Computed values

DFT (r2SCAN) run on BaPdAgCd [R3m] finished: formation energy per atom = -0.42 eV atom⁻¹